Calculated properties

Crystal & Symmetry & Functional & Remark & E_f [eV atom⁻¹] \\
\hline
Al1 Ga2 N3 Zr6 & C2/m, No. 12 & HSE06 & - & -1.19 \\
Au5 La1 & F-43m, No. 216 & r²SCAN+rVV10 & - & -0.53 \\
N3 Ti1 Zr2 & P6_3/mmc, No. 194 & PET-OMAD-S (machine-learned potential) & - & -1.73 \\
Ti2Zn & P-62m & HSE06 & doubtful: it relaxed to a cell whose proportions differ from the given one's by over 8% & 0.05 \\